First-principles data

PBEsol run on Pb4SnS3Se2 in Imm2 finished: mean atomic volume = 26.4 Å3/atom